Simulation summary

Q: What does r²SCAN+rVV10 give for one Zn atom on free-standing monolayer 1H-MoTe2 with one Te vacancy in the upper face (where it lands from above) (remark: this method missed its lab check)?
A: The z coordinate relative to the sheet's mid-plane is 1.54 Å.

Task: estimate the r²SCAN+rVV10 result for Cd adatom on free-standing 1L 1H-WSe2 with one top-face Se atom exchanged for O (where it lands from above) (remark: this method missed its lab check).
Answer: z coordinate relative to the sheet's mid-plane 3.75 Å